Calculated properties

At the HSE06 level, MgNi3(0001) (space group #194) (8.2-Å-thick slab) shows a computed electronic band gap of 0.00 eV.